tetragonal Cs2AgBiI4Br2 (I4/mmm) by PET-MAD-S 1.6 (machine-learned potential) (remark: doubtful: the cell and its end members may not have kept one structure) → energy of mixing from Cs2AgBiBr6 and Cs2AgBiI6 in the Fm-3m structure 4.473 meV/atom
Cs2AgBiI5Br (I4mm) by MS2 (remark: doubtful: it includes the strain energy of another functional's geometry) → energy of mixing from Cs2AgBiBr6 and Cs2AgBiI6 in the Fm-3m structure 4.556 meV/atom